1. HCOOH* → HCOO* + H* on Ru(0001) precovered with 1.3 dmbd nm⁻², 1.59 nm² cell, dmbd: 2,3-dimethylbutadiene: rev-vdW-DF2 (remark: not checked against measurements) energy change of the surface reaction, each species adsorbed on its own -1.15 eV
2. AlH(CH3)Cl* → AlHCl* + CH3* on the Al/Cu-terminated θ-CuAl2(101) surface: r2SCAN+rVV10//rev-vdW-DF2 (remark: this method puts whole depositions too far uphill) energy change of the surface reaction, each species adsorbed on its own 0.04 eV